Computed values

At the DFT-PBEsol level, the TiHf₂C₃ (10-10) surface (#164) (8.3 Å film) shows a surface energy of 4.18 J/m².